{"compound": "Li3BaSr2P3", "space_group": "R32", "method": "TPSS", "remark": "doubtful: it includes the strain energy of another functional's geometry", "alloy formation enthalpy from the P-6m2 parent compounds LiSrP and LiBaP [meV atom⁻¹]": 7.052}
{"compound": "trisodium phosphate", "space_group": "I-42m", "method": "DFT-HSE06", "calculated minimum direct band gap [eV]": 5.890}